Calculated properties

crystal; space group; case; functional; remark; result
hexagonal La2O3; P-3m1; interstitial H next to interstitial O, in its lowest form at each charge; DD-r2SCAN; "the same atoms are lower as another defect; the pair may not be bound; not checked against measurements"; "relaxation volume (charge +2, Fermi level at the valence band top) 22.9 Å³; relaxation volume (charge +2, Fermi level at the conduction band bottom) 23.9 Å³"
4H-CSi; P63mc; defect pair of As incorporated on the Si sublattice and the O interstitial, global-minimum configuration found for each charge state; DD-r2SCAN; not checked against measurements; "relaxation volume (charge +1, Fermi level at the valence band top) 11.8 Å³; relaxation volume (charge +1, Fermi level at the conduction band bottom) 12.3 Å³; slope of the formation energy with tensile biaxial strain in the (001) plane (charge +1, Fermi level at the valence band top) -133 meV/%; slope of the formation energy with tensile strain under uniaxial stress along [100] (charge +1, Fermi level at the valence band top, minimum over orientations) -70 meV/%; slope of the formation energy with tensile strain under uniaxial stress along [100] (charge +1, Fermi level at the valence band top, maximum over orientations) -20 meV/%"
rock-salt TiC; Fm-3m; Ga on Ti's site; RPBE; not checked against measurements; "relaxation volume 1.8 Å³; slope of the formation energy with tensile biaxial strain in the (001) plane -39 meV/%; slope of the formation energy with tensile strain under uniaxial stress along [100] -16 meV/%"
wurtzite AlN; P63mc; interstitial Ga, in the lowest form on its migration path; DFT-PBEsol; "a rival form or path lies close; not checked against measurements"; "relaxation volume (charge +3, Fermi level at the valence band top) 11.9 Å³; relaxation volume (charge +3, Fermi level at the conduction band bottom) 31.7 Å³"
Si; -; Se on a lattice site, global-minimum configuration found for each charge state; DFT-r2SCAN; -; "relaxation volume (charge +2, Fermi level at the valence band top) 6.0 Å³; relaxation volume (charge +2, Fermi level at the conduction band bottom) 0.3 Å³; slope of the formation energy with tensile biaxial strain in the (001) plane (charge +2, Fermi level at the valence band top) -46 meV/%; slope of the formation energy with tensile strain under uniaxial stress along [110] (charge +2, Fermi level at the valence band top) -21 meV/%"
monoclinic HfO2; -; defect pair of C incorporated on the O sublattice and Mg incorporated on the Hf sublattice, global-minimum configuration found for each charge state; DFT-r2SCAN; not checked against measurements; "relaxation volume (charge +1, Fermi level at the valence band top) -0.8 Å³; relaxation volume (charge +1, Fermi level at the conduction band bottom) 0.0 Å³"
α-Al2O3; R-3c; Li on Al's site, in its lowest form at each charge; HSEsol; not checked against measurements; "relaxation volume (charge 0) 3.5 Å³; slope of the formation energy with tensile biaxial strain in the (001) plane (charge 0) -149 meV/%; slope of the formation energy with tensile strain under uniaxial stress along [100] (charge 0, minimum over orientations) -85 meV/%; slope of the formation energy with tensile strain under uniaxial stress along [100] (charge 0, maximum over orientations) -14 meV/%"
ordered Hf0.5Zr0.5O2; Pc; Ag incorporated on the Hf sublattice, chemically ordered alloy, most stable configuration at every charge state; DD-r2SCAN; not checked against measurements; "relaxation volume (charge -2, Fermi level at the valence band top) 6.2 Å³; relaxation volume (charge -2, Fermi level at the conduction band bottom) 1.9 Å³"
tantalum carbide TaC; Fm-3m; N interstitial, N at its preferred site, with 1 C in its coordination shell; DFT-r2SCAN; rough, from a coarse k-mesh; relaxation volume 10.5 Å³
Ru; -; Co–vacancy pair, in the lowest-energy configuration along its migration path; DFT-r2SCAN; "a rival form or path lies close; the same calculation in PBEsol missed its lab check"; relaxation volume -6.0 Å³
magnesium oxide MgO; -; defect pair of Li incorporated on the Mg sublattice and the H interstitial, global-minimum configuration found for each charge state; DFT-HSE06; not checked against measurements; "relaxation volume (charge 0) 2.1 Å³; slope of the formation energy with tensile biaxial strain in the (001) plane (charge 0, minimum over orientations) -38 meV/%; slope of the formation energy with tensile biaxial strain in the (001) plane (charge 0, maximum over orientations) -23 meV/%; slope of the formation energy with tensile strain under uniaxial stress along [110] (charge 0, minimum over orientations) -53 meV/%; slope of the formation energy with tensile strain under uniaxial stress along [110] (charge 0, maximum over orientations) 17 meV/%"
beta-N4Si3; -; N interstitial, global-minimum configuration found for each charge state; DD-r2SCAN; not checked against measurements; "relaxation volume (charge +1, Fermi level at the valence band top) 11.6 Å³; relaxation volume (charge +1, Fermi level at the conduction band bottom) 13.9 Å³; slope of the formation energy with tensile biaxial strain in the (001) plane (charge +1, Fermi level at the valence band top) -440 meV/%; slope of the formation energy with tensile strain under uniaxial stress along [100] (charge +1, Fermi level at the valence band top, minimum over orientations) -173 meV/%; slope of the formation energy with tensile strain under uniaxial stress along [100] (charge +1, Fermi level at the valence band top, maximum over orientations) -50 meV/%"
intermetallic RuAl; Pm-3m; Ge incorporated on the Ru sublattice; DFT-r2SCAN; -; "relaxation volume (216-site supercell) 3.2 Å³; distance from the defect atom to the nearest Al atom 2.73 Å; Bader charge of the Ge defect atom -0.86 e"
tetragonal rutile O2Sn; -; O interstitial, global-minimum configuration found for each charge state; DFT-HSE06; not checked against measurements; "relaxation volume (charge +2, Fermi level at the valence band top) 8.1 Å³; relaxation volume (charge +2, Fermi level at the conduction band bottom) 25.7 Å³; slope of the formation energy with tensile biaxial strain in the (001) plane (charge +2, Fermi level at the valence band top) -138 meV/%; slope of the formation energy with tensile strain under uniaxial stress along [100] (charge +2, Fermi level at the valence band top, minimum over orientations) -51 meV/%; slope of the formation energy with tensile strain under uniaxial stress along [100] (charge +2, Fermi level at the valence band top, maximum over orientations) -7 meV/%"
molybdenum silicide Mo3Si; Pm-3n; substitutional N (N_Si) in the off-centre configuration; DFT-r2SCAN; -; "relaxation volume (216-site supercell) -0.9 Å³; distance from the defect atom to the nearest Mo atom 1.96 Å; displacement of the N defect atom from the center of its site 0.99 Å; Bader charge of the N defect atom -1.33 e"
hafnium silicide Hf2Si; I4/mcm; C interstitial; DFT-r2SCAN; -; "relaxation volume (192-site supercell) 10.0 Å³; distance from the defect atom to the nearest Hf atom 2.08 Å"
lanthanum silicide LaSi2; I41/amd; La_Si–Si_i defect pair, lowest-energy structure identified; DFT-r2SCAN; -; "relaxation volume (96-site supercell) 47.6 Å³; Bader charge of the antisite La atom 0.89 e; Bader charge of the interstitial Si atom -0.64 e"
Ge; -; Cu on a lattice site, global-minimum configuration found for each charge state; DFT-r2SCAN; -; "relaxation volume (charge -2, Fermi level at the valence band top) -2.2 Å³; relaxation volume (charge -2, Fermi level at the conduction band bottom) -17.1 Å³; slope of the formation energy with tensile biaxial strain in the (001) plane (charge -2, Fermi level at the valence band top, minimum over orientations) -49 meV/%; slope of the formation energy with tensile biaxial strain in the (001) plane (charge -2, Fermi level at the valence band top, maximum over orientations) 44 meV/%; slope of the formation energy with tensile strain under uniaxial stress along [110] (charge -2, Fermi level at the valence band top, minimum over orientations) -24 meV/%; slope of the formation energy with tensile strain under uniaxial stress along [110] (charge -2, Fermi level at the valence band top, maximum over orientations) 21 meV/%"
indium gallium zinc oxide InGaZnO4; P2/m; defect pair of N incorporated on the O sublattice and N incorporated on the O sublattice, cation-ordered cell, minimum-energy defect configuration for every charge state; DFT-r2SCAN; not checked against measurements; "relaxation volume (charge +1, Fermi level at the valence band top) 4.1 Å³; relaxation volume (charge +1, Fermi level at the conduction band bottom) 7.3 Å³"
intermetallic Al2Ti; Cmmm; Ti on the Al site, site of multiplicity 2 and symmetry mmm, lowest such form found, with the a axis shorter than b; DFT-r2SCAN; -; "relaxation volume (96-site supercell) 3.6 Å³; Bader charge of the antisite Ti atom 0.77 e; magnetic moment of the antisite Ti atom 0.88 μB"
nickel silicide NiSi2; Fm-3m; Al incorporated on the Si sublattice; DFT-r2SCAN; the real crystal may never be dilute in its defects; "relaxation volume (192-site supercell) 0.2 Å³; distance from the defect atom to the nearest Ni atom 2.39 Å; Bader charge of the Al defect atom 2.20 e"
aluminum arsenide AlAs; -; defect pair of C incorporated on the As sublattice and the H interstitial, global-minimum configuration found for each charge state; DFT-HSE06; not checked against measurements; "relaxation volume (charge -2, Fermi level at the valence band top) -25.4 Å³; relaxation volume (charge -2, Fermi level at the conduction band bottom) -18.7 Å³; slope of the formation energy with tensile biaxial strain in the (001) plane (charge -2, Fermi level at the valence band top, minimum over orientations) 112 meV/%; slope of the formation energy with tensile biaxial strain in the (001) plane (charge -2, Fermi level at the valence band top, maximum over orientations) 133 meV/%; slope of the formation energy with tensile strain under uniaxial stress along [110] (charge -2, Fermi level at the valence band top, minimum over orientations) 51 meV/%; slope of the formation energy with tensile strain under uniaxial stress along [110] (charge -2, Fermi level at the valence band top, maximum over orientations) 65 meV/%"
L12 Al3Sc; -; Ru incorporated on the Al sublattice; RPBE; not checked against measurements; "relaxation volume -2.8 Å³; slope of the formation energy with tensile biaxial strain in the (001) plane (minimum over orientations) 16 meV/%; slope of the formation energy with tensile biaxial strain in the (001) plane (maximum over orientations) 26 meV/%; slope of the formation energy with tensile strain under uniaxial stress along [100] (minimum over orientations) 6 meV/%; slope of the formation energy with tensile strain under uniaxial stress along [100] (maximum over orientations) 15 meV/%"
quartz (O2Si); P3221; defect pair of the F interstitial and the H interstitial, global-minimum configuration found for each charge state; DFT-HSE06; not checked against measurements; "relaxation volume (charge +1, Fermi level at the valence band top) 8.8 Å³; relaxation volume (charge +1, Fermi level at the conduction band bottom) 25.6 Å³"